Task: estimate the r²SCAN+U result for O15 V8 (P-1).
Answer: elastic constant C45 -1.1 GPa, elastic constant C46 11.2 GPa and elastic constant C56 -18.6 GPa

Task: estimate the r²SCAN result for Co1 Cu1 Ge2 Sr1 (I-4m2).
Answer: atomic volume 18.2 Å³ per atom

Q: What does r²SCAN+rVV10 give for C26H18Cl6FeN10S2 (P-1)?
A: The energy separation between the two highest valence bands is 0.16 eV.

Task: estimate the r²SCAN result for Ag2 Pd9 Sn1 (P4/mmm).
Answer: atomic volume 15.6 Å³ per atom